First-principles data

crystal  symmetry  method  compression modulus [GPa]
ScRh$_{3}$Ge$_{2}$ (scandium rhodium germanide)  P6mm, No. 183  r2SCAN meta-GGA  161